Simulation summary

ordered LiAlSe₁.₅S₀.₅ (C2); revTPSS (remark: doubtful: it includes the strain energy of another functional's geometry); energy of mixing from LiAlS2 and LiAlSe2 in the I-42d structure: 3.160 meV/atom